Calculated properties

## hexagonal LaTeCl (space group P6_3mc, no. 186)
r2SCAN+rVV10 results
theoretical minimum direct energy gap: 2.676 eV

## tetragonal HfTa3NbC5 (space group I4mm, no. 107), -0.75% biaxial strain in the (100) plane
SevenNet-l3i5 (machine-learned potential) results
average volume per atom: 11.4 Å³ per atom

## ZrHf3O8 (space group I-42d)
MS2 results
conduction-band effective mass: 0.64 m0

## rhombohedral SrTiO2 (space group R3m, no. 160)
MACE-MPA-0 (machine-learned potential) results
lowest optical-branch frequency at the BZ center (negative for an imaginary mode): 105.2 1/cm

## monoclinic Ba2SrTi3O9 (space group Cm, no. 8), +0.5% biaxial strain in the (001) plane
DFT (r2SCAN) results
average volume per atom: 12.7 Å³ per atom

## orthorhombic RhCuAl4 (space group Cmmm, no. 65)
DFT (PBE) results
average volume per atom: 16.8 Å³ per atom

## WNbSi2 (space group Pmc21)
DFT (PBEsol) results
average volume per atom: 14.6 Å³ per atom

## monoclinic ScGaO3 (space group Cm, no. 8), -2.4% biaxial strain in the (010) plane
r2SCAN+D3(BJ) results
remark: doubtful
hole conductivity effective mass (directional harmonic mean): 1.958 m0

## cubic tungsten trioxide, -3% biaxial strain in the (110) plane, other dimensions held
PET-OMAD-S (machine-learned potential) results
lowest optical-branch frequency at the BZ center (negative for an imaginary mode): -197.9 1/cm

## TaNbO5 (space group Pm)
BLYP results
remark: doubtful
conduction-band effective mass: 0.54 m0

## hexagonal Ti2Mo2C3Si (space group P6_3/mmc, no. 194), -2.4% biaxial strain in the (0001) plane
DFT (PBE) results
out-of-plane strain normal to (0001): 1.876 %

## rhombohedral In2GaAlP4 (space group R3m, no. 160), at 2 GPa
DFT (PBEsol) results
average volume per atom: 22.2 Å³ per atom

## La4Mn3FeSi4 (space group Pmm2), +3% biaxial strain in the (001) plane, other dimensions held
LAK results
electronic density of states near the Fermi level (within about 0.4 eV): 0.782 states/eV per atom
spin polarisation near the Fermi level: -33.79 %
highest spin magnetic moment among all atomic sites: 3.360 μ_B

## cubic spinel zinc indate
DFT (PBEsol) results
average volume per atom: 12.7 Å³ per atom

## orthorhombic ordered Ge0.5Si0.5O2 (space group Cmmm, no. 65), +3% biaxial strain in the (001) plane
DFT-LDA results
remark: without LO-TO splitting
highest optical phonon frequency at Γ: 839 1/cm

## GeSnO4 (space group P21/c)
DFT (PBE) results
a-axis length: 5.539 Å
b lattice parameter: 4.692 Å
lattice parameter c: 5.553 Å
crystal density: 6.362 g cm⁻³
mean nearest-neighbor separation: 1.935 Å
β (conventional cell): 112.5 °